When neutral Si–Ge bond hydrolysis in SiH$_2$(GeH$_3$)–GeH$_3$ (SiGe cluster model) in water (direct pathway with no adduct intermediate, in pure water, 4 extra water molecules treated explicitly) is calculated with ωB97M-V/SMD//B3LYP-D4 (remark: this method missed its lab check; ωB97M-V's barriers for Ge and SiGe are far above those from measured etch rates), the gas-phase electronic contribution to ΔG‡ at 25 °C is 140.6 kJ/mol, the continuum solvation contribution to the Gibbs energy of activation at 25 °C is -76.8 kJ/mol, the ZPE correction to the activation free energy at 25 °C is 4.0 kJ/mol, the thermal enthalpy contribution to ΔG‡ at 25 °C is -2.5 kJ/mol and the entropic contribution (−TΔS‡) to the Gibbs free energy of activation at 25 °C is 53.9 kJ/mol.

When an isolated Os adatom on clean β-Si$_3$N$_4$(0001) is calculated with r2SCAN+rVV10 (remark: the surface is metastable, as it has a lower form), the shortest distance to an N atom at the transition state of the lowest-barrier hop is 1.85 Å, the height above the topmost atom of the clean surface at the saddle point of the lowest-barrier hop is 1.44 Å, the net Bader charge at the saddle point of the lowest-energy hopping path is 0.04 e and the absolute value of the Hirshfeld-projected spin moment on the adatom, easiest-hop TS is 1.94 μB.

We ran r2SCAN+rVV10 on one He atom in Na$_2$Si$_2$O$_5$ in non-crystalline form (most favorable site in one cell, center to nearest glass atom 2.67 Å before insertion, shortest contact after insertion 2.67 Å for He–Na, no thermal motion) (remark: a learned potential made the glass) and found that its QTAIM charge of He is -0.02 e, its maximum displacement magnitude among the glass matrix atoms is 0.05 Å and its strain energy of the glass network is 0.00 eV.

When one N2 molecule in amorphous GeSe (at one cell's lowest site, centred 2.8 Å from the nearest atom of the undisturbed glass, closest contact N to Se 2.94 Å) is calculated with PBE0-D3(BJ) on r2SCAN+rVV10 geometries (remark: not checked against measurements; a learned potential made the glass), the E$_{sol}$ (vs. free gas, < 0 if bound) is 0.24 eV.

We ran r2SCAN+rVV10 with HSE06 band edges on an interstitial Pd atom in tetragonal ordered Mg$_{0.5}$Zn$_{0.5}$Se (P$\bar{4}$m2) (ordered alloy, under the most favorable growth conditions for the defect, Δμ_Pd = -0.18 eV relative to the elemental phase) (remark: a lower state may be missing; not checked against measurements) and found that its ΔE$_f$(q = +2) with the Fermi energy at the VBM is 0.29 eV, its ΔE$_f$(q = +1) with the Fermi energy at the VBM is 0.60 eV, its ΔE$_f$(q = 0) with the Fermi energy at the VBM is 1.41 eV and its defect formation energy with E$_F$ halfway between the VBM and CBM is 1.41 eV.

We ran DFT-r2SCAN on a Ga atom (neighbours O at 1.86, 1.88, 1.91, 1.96 and 2.04 Å; nearest metal In at 2.99 Å; 1.99 Å from the defect) at an O vacancy (charge +2; the missing O was bonded to 2 In and 1 Ga; nearest metals Ga at 2.0 Å, In at 2.0 Å, In at 2.5 Å, In at 3.4 Å and In at 3.4 Å) in amorphous indium-gallium oxide (2:1 In:Ga) (remark: not checked against measurements; a learned potential made the glass; without the cell's charged background, about 0.2 eV higher per unit of positive charge; with the core hole its sign may differ) and found that its Ga 1s BE shift (initial state only) vs. mean Ga BE of the defect-free film is -0.02 eV and its Ga 1s BE shift (initial state only, same atom, defective minus pristine) is 0.69 eV.

When an O atom (neighbours Ga at 1.84 Å (which has 4 O), Ga at 1.84 Å (4 O), Ga at 1.96 Å (5 O); 2.37 Å from the defect) at an O vacancy (charge +2; the missing O was bonded to 3 Ga; nearest metals Ga at 2.1 Å, Ga at 2.3 Å, Ga at 2.7 Å, Ga at 2.7 Å and Ga at 3.8 Å) in amorphous indium-gallium oxide (1:5 In:Ga) is calculated with LAK ΔSCF on r2SCAN geometries (remark: not checked against measurements; a learned potential made the glass; without the cell's charged background, about 0.2 eV higher per unit of positive charge), the ΔE$_B$(O 1s) with respect to the pristine-film O average is 0.58 eV.

We ran transition-state theory on ωB97M-V//r2SCAN+rVV10 on the ligand transfer F* + Zn(CH3)2 → CH3* + ZnF(CH3), which hands CH3 to a top La atom (originally bonded to 9 F) on LaF3(0001) (1.33 nm² cell) (remark: r2SCAN+rVV10 missed its lab check on barriers; a lower path may exist; the products lie above the transition state) and found that its log10 of the pseudo-first-order rate constant in s⁻¹ per free site, from the gas at 1 Torr and 150 °C is -14.3, its log10 of the pseudo-first-order rate constant in s⁻¹ per free site, from the gas at 1 Torr and 250 °C is -11.2, its log10 of the pseudo-first-order rate constant in s⁻¹ per free site, from the gas at 1 Torr and 350 °C is -9.1, its base-10 logarithm of the forward rate constant in s⁻¹ at 150 °C, with the adsorbed state as the initial state is -10.5, its base-10 logarithm of the forward rate constant in s⁻¹ at 250 °C, with the adsorbed state as the initial state is -6.0 and its base-10 logarithm of the forward rate constant in s⁻¹ at 350 °C, with the adsorbed state as the initial state is -2.9.

When an ordered monolayer of the alcohol C12H26O (R-OH → RO* + ½ H2, R = dodecyl) on bare Ag(111) (3.97 molecules per nm², 2 per cell) is calculated with optB88-vdW on rev-vdW-DF2 geometries (remark: this kind of calculation missed its lab check; such changes were mostly too negative; noisy by about 0.05 eV), the Φ$_{coated}$ − Φ$_{uncoated}$ is -0.84 eV.

When an In atom (bonded to 5 O; 2.89 Å from the defect) at interstitial H (charge -1; as H on metal; nearest metals In at 1.9 Å, In at 2.0 Å, Zn at 2.7 Å, In at 2.9 Å and In at 3.5 Å) in amorphous indium-zinc oxide (5:1 In:Zn) is calculated with DFT-r2SCAN (remark: such values missed their lab check, which had only other elements; a learned potential made the glass; usually not the lowest form at this charge; includes a lasting rearrangement of the glass), the quadrupole coupling constant C_Q of ¹¹⁵In is 273 MHz and the electric field gradient asymmetry parameter is 0.54.

We ran DFT-r2SCAN on Ni substituting for Ti at the (131) twin boundary in C54 TiSi2 (1.37 solute atoms per nm², with a the shortest axis and c the longest) (remark: not checked against measurements) and found that its ΔE$_{seg}$, most stable site, referenced to the like site in bulk TiSi$_2$ (negative for binding) is -0.79 eV.

We ran RPBE on r2SCAN+rVV10 geometries on an orthorhombic (Pca2_1) Hf$_{0.5}$Zr$_{0.5}$O$_2$(001) ferroelectric capacitor with Ta-terminated TaN(111) electrodes at zero bias (8 cation planes thick, ordered alloy, rock-salt TaN strained to fit the film, abrupt single-domain model, polarization counted from cubic fluorite, with 1/2 O removed and 1/2 F added for each outermost cation at its top interface, polarized away from the top interface) (remark: the same calculation in HSE06 missed its lab check) and found that its Φ$_n$ (P pointing away from the interface) is 1.04 eV, its electron Schottky barrier height with polarization pointing toward the interface is 1.58 eV, its φ$_{Bp}$ at the interface where P points from the electrode into the film is 3.13 eV and its hole Schottky barrier height with polarization pointing toward the interface is 2.60 eV.

We ran r2SCAN molecular dynamics on the recoil ejection of H from the surface of Si(100)-(2×1), with one NH2 and one H on each dimer, and every NH2 on the same side of the row (kick along the outward normal to the H atom, which has 1 H-Si bond to the surface and lies 0.89 Å below the highest atom, 1.18 nm² cell at 0 K) (remark: this method missed its lab check on differences between elements' cohesive energies) and found that its threshold recoil energy E$_{th}$ is 3.59 eV and its threshold recoil energy divided by the unrelaxed removal energy is 1.03.

We ran optB88-vdW//rev-vdW-DF2 on SiH(CH3)3 adsorbed on Mo(110) precovered with 2.9 (CH3)3CN per nm² (1.75 nm² cell) (remark: the same calculation in rev-vdW-DF2 missed its lab check on clean surfaces; an adsorbed state may be short-lived; it may split as it lands; the clean surface's cell may differ in width) and found that its shift in adsorption energy vs. the clean surface (positive if weaker) is -0.05 eV.

When gaseous OsOF3 (name: trifluorooxoosmium) is calculated with binary-encounter-Bethe (BEB) theory on G0W0 levels//ωB97X-D3(BJ) (remark: not checked against measurements), the electron-impact total ionization cross section (TICS) at 12 eV is 0.0512 Å², the electron-impact total ionization cross section (TICS) at 15 eV is 0.351 Å², the electron-impact total ionization cross section (TICS) at 20 eV is 1.84 Å², the electron-impact total ionization cross section (TICS) at 30 eV is 4.79 Å², the electron-impact total ionization cross section (TICS) at 50 eV is 7.83 Å² and the electron-impact total ionization cross section (TICS) at 70 eV is 9.04 Å².

When the band of the rock of CH2 bonded to C and N (mixed with the rock of CH3 bonded to C; 2 modes per cell) at the reacting site after the step O-H* + SiMe3(NEt2) → O-SiMe2(NEt2)* + CH4 on low-cristobalite SiO$_2$(101) (single-silanol coverage: 4.9 nm⁻²) (1.6 nm² surface cell) is calculated with DFT-PBEsol (remark: not checked against measurements; the product may have lower forms), the infrared intensity per cell for polarization perpendicular to the surface is 1.7 km/mol.

We ran harmonic transition-state theory on optB88-vdW//rev-vdW-DF2 on the reaction CH3CH2CH2CH* → CH3CH2CH2C* + H* on Co/Si-terminated CoSi2(110) (remark: the same calculation in rev-vdW-DF2 missed its lab check on barriers) and found that its log10 of the forward rate coefficient in s⁻¹ at 200 °C is -0.2, its log10 of the forward rate coefficient in s⁻¹ at 300 °C is 2.2, its log10 of the forward rate coefficient in s⁻¹ at 400 °C is 3.9 and its log10(k$_{rev}$/s⁻¹) at 300 °C, per site at unit coverages is 5.4.

We ran HSE06-D3(BJ)//r2SCAN+rVV10 on the reaction B(C2H5)3(g) → B(C2H5)2* + C2H5* (dissociative adsorption; B(C2H5)2 goes to the Ga adatom and C2H5 to the Ga rest atom) at an adatom and the nearest rest atom (bare Ga and bare Ga) on clean (2×2)-reconstructed GaN(0001) with gallium adatoms (1.05 nm² supercell) (remark: r2SCAN+rVV10 missed its lab check on barriers) and found that its forward reaction barrier from the adsorbed state is 0.73 eV, its TS energy vs. separated reactants is -0.41 eV, its reverse activation energy is 0.42 eV and its overall activation energy, largest rise from any state to a later one is 0.73 eV.

When a free-standing (001) film of 6 cation layers cut from monoclinic (P21/c) ZrO2 (2×1 cell, bare, doped with 2 In for Zr and 1 O vacancy per 54 Å² cell, dopants in the second cation layer) is calculated with PBEsol on r2SCAN+rVV10 geometries (remark: not checked against measurements), the In solution energy with bixbyite In$_2$O$_3$ as the In source and monoclinic ZrO$_2$ as the sink is 0.656 eV per In and the vacuum-level step change ΔΔE_vac (doped minus undoped, dopant side minus opposite side) is -1.03 eV.

When In on Zn's site next to N on O's site in wurtzite ZnO (P63mc) (charge +1, spin 1/2, about C1 symmetry, nucleus: O with 4 Zn at 1.96 to 2.05 Å, 3.19 Å from the atom with the most spin) is calculated with r2SCAN on HSE06 geometries (remark: in a test radical the isotropic part was over 25% off the all-electron value), the isotropic ¹⁷O hyperfine constant A$_{iso}$ is -8.21 MHz and the ¹⁷O anisotropic hfi parameter (A∥ − a)/2 is -8.62 MHz.

When S interstitial migration in cubic GaAs (path: the lowest for long-range travel, charge 0) is calculated with DFT-r2SCAN (remark: this method missed its lab check), the activation volume for migration (positive when the barrier increases with pressure) is 3.2 Å^3, the minimum ∂E$_m$/∂ε$_{biax}$ over orientations, (001) plane, tensile strain positive is -40 meV/%, the strain derivative of the migration barrier for biaxial strain in the (001) plane (tensile positive), maximum over orientations is 30 meV/%, the lower limit over orientations of the slope of hopping barrier versus tensile strain, uniaxial loading along [110] is -44 meV/% and the maximum strain derivative of the migration barrier over orientations, uniaxial stress along [110] (tensile strain positive) is 74 meV/%.

When Ga interstitial in a-Ir$_{45}$Ta$_{55}$ (relaxation started from the biggest holes in the network, averaged over sites) is calculated with RPBE on r2SCAN geometries (remark: not checked against measurements; a learned potential made the glass), the solution energy with bulk gallium as the reference state is -0.12 eV and the solution energy at the saddle point of the lowest-barrier hop, relative to bulk Ga is 1.24 eV.

We ran DFT-HSE06 on an oxygen vacancy near the a-SiO$_2$/β-Ga$_2$O$_3$(010) interface (0.8 Å into the β-Ga2O3 from interface 1, at a site bonded to 2 Ga + 1 Si) (remark: one site in one model; a metastable level; includes a wider rearrangement of the stack; this method missed its lab check; includes rebonding) and found that its vertical level above valence band of β-Ga2O3 (charge +1 to +2) is 1.23 eV, its Franck-Condon shift in the final state of the +1 → +2 charge transition is 1.93 eV and its ΔQ (+2/+1) is 9.4 amu^½ Å.

When InGaZnO$_4$:Mn (R3m, 11.1% substitution on the Zn site, [Mn] = 1.4×10²¹ cm⁻³) (host crystal with unmixed Ga and Zn layers at its undoped r2SCAN lattice constants, regularly spaced neutral dopants, without spin-orbit effects) is calculated with DFT-r2SCAN (remark: not checked against measurements; the valence band edge is ill-defined), the calculated centre of gravity of the lowest majority-spin impurity band in the gap above the valence-band edge is 0.42 eV, the calculated E$_{IB}$,bottom − E$_V$ for the lowest majority-spin impurity band in the gap is 0.40 eV, the calculated top of the lowest majority-spin impurity-derived gap band above E$_v$ is 0.45 eV, the occupancy of the lowest majority-spin impurity band in the band gap is 100 %, the fraction on Mn of the lowest majority-spin impurity band in the gap is 73 % and the fraction on the neighbours of Mn of the lowest majority-spin impurity band in the gap is 15 %.